Compound  Symmetry  Method  Result
CrInF4  #15  r2SCAN+U  per-axis rms displacement of In atoms from equilibrium at 298 K 0.164 Å; per-axis rms displacement of Cr atoms from equilibrium at 298 K 0.082 Å; per-axis rms displacement of F atoms from equilibrium at 298 K 0.119 Å
ZrSeS2  #11  r2SCAN+rVV10  per-axis rms displacement of Zr atoms from equilibrium at 298 K 0.081 Å; per-axis rms displacement of Se atoms from equilibrium at 298 K 0.083 Å; per-axis rms displacement of S atoms from equilibrium at 298 K 0.105 Å
Ir2LaAs2  #129  r2SCAN meta-GGA  per-axis rms displacement of La atoms from equilibrium at 298 K 0.073 Å; per-axis rms displacement of Ir atoms from equilibrium at 298 K 0.072 Å; per-axis rms displacement of As atoms from equilibrium at 298 K 0.069 Å
ScNi2Al  Fm-3m  r2SCAN meta-GGA  per-axis rms displacement of Sc atoms from equilibrium at 298 K 0.077 Å; per-axis rms displacement of Ni atoms from equilibrium at 298 K 0.095 Å; per-axis rms displacement of Al atoms from equilibrium at 298 K 0.079 Å
olivine NiMgSiO4  -  r2SCAN+U  per-axis rms displacement of Mg atoms from equilibrium at 298 K 0.071 Å; per-axis rms displacement of Ni atoms from equilibrium at 298 K 0.065 Å; per-axis rms displacement of Si atoms from equilibrium at 298 K 0.059 Å; per-axis rms displacement of O atoms from equilibrium at 298 K 0.071 Å
Sn2Zn2BaO7  #139  r2SCAN meta-GGA  per-axis rms displacement of Ba atoms from equilibrium at 298 K 0.082 Å; per-axis rms displacement of Zn atoms from equilibrium at 298 K 0.083 Å; per-axis rms displacement of Sn atoms from equilibrium at 298 K 0.056 Å; per-axis rms displacement of O atoms from equilibrium at 298 K 0.090 Å
AlLiK2P2  #72  r2SCAN meta-GGA  per-axis rms displacement of K atoms from equilibrium at 298 K 0.131 Å; per-axis rms displacement of Li atoms from equilibrium at 298 K 0.130 Å; per-axis rms displacement of Al atoms from equilibrium at 298 K 0.094 Å; per-axis rms displacement of P atoms from equilibrium at 298 K 0.099 Å
SrTi2O5  Cmcm  r2SCAN meta-GGA  per-axis rms displacement of Sr atoms from equilibrium at 298 K 0.106 Å; per-axis rms displacement of Ti atoms from equilibrium at 298 K 0.077 Å; per-axis rms displacement of O atoms from equilibrium at 298 K 0.089 Å
HgZnS2  I-42d  r2SCAN meta-GGA  per-axis rms displacement of Hg atoms from equilibrium at 298 K 0.155 Å; per-axis rms displacement of Zn atoms from equilibrium at 298 K 0.115 Å; per-axis rms displacement of S atoms from equilibrium at 298 K 0.108 Å
yttrium scandium gallium garnet (Ga3Sc2Y3O12)  -  r2SCAN meta-GGA  per-axis rms displacement of Y atoms from equilibrium at 298 K 0.066 Å; per-axis rms displacement of Sc atoms from equilibrium at 298 K 0.063 Å; per-axis rms displacement of Ga atoms from equilibrium at 298 K 0.063 Å; per-axis rms displacement of O atoms from equilibrium at 298 K 0.074 Å
B2 InRh  -  r2SCAN meta-GGA  per-axis rms displacement of Rh atoms from equilibrium at 298 K 0.077 Å; per-axis rms displacement of In atoms from equilibrium at 298 K 0.070 Å
Mg6PdO8  Fm-3m  r2SCAN meta-GGA  per-axis rms displacement of Mg atoms from equilibrium at 298 K 0.067 Å; per-axis rms displacement of Pd atoms from equilibrium at 298 K 0.048 Å; per-axis rms displacement of O atoms from equilibrium at 298 K 0.065 Å